Computed values

Compound	Symmetry	Case	Method	Remark	Result
VMo3	Fm-3m	-	PET-OMAD-S (machine-learned potential)	without LO-TO splitting	highest phonon wavenumber at q = 0 (without LO–TO splitting) 258 1/cm
MgHg2Te3	Cmc21, orthorhombic	-	GGA-PBEsol	-	formation enthalpy -0.36 eV/atom
orthorhombic zinc silicon nitride	Pna21, orthorhombic	-	HISS	-	theoretical lowest direct bandgap 6.096 eV
Rb2LuBiS4	P2/m, monoclinic	4 GPa	r2SCAN meta-GGA	-	mean atomic volume 25.6 Å³/atom
Cs2SCl4Br2	I4/mmm	-	HSE06 hybrid DFT	-	theoretical E_g 2.74 eV
SrPdP	I41md, tetragonal	uniaxially strained by -1.5% along [100]	GGA-PBEsol	without LO-TO splitting	highest phonon wavenumber at q = 0 (without LO–TO splitting) 315 1/cm
MgHfAsP	P2/m	-	DFT-LDA	-	theoretical E_g 0.00 eV
ZrPtGe2	P4/nmm, tetragonal	-	DFT-LDA	-	mean atomic volume 16.7 Å³/atom